[r²SCAN] vacant O site in amorphous InGaZnO4 (3 K/ps quench), 168-atom supercell, sample 6, EF at the CBM, referenced to ½O2 (remark: a learned potential made the glass; not checked against measurements): lowest formation energy plus long-range migration barrier (charge +2) = 3.36 eV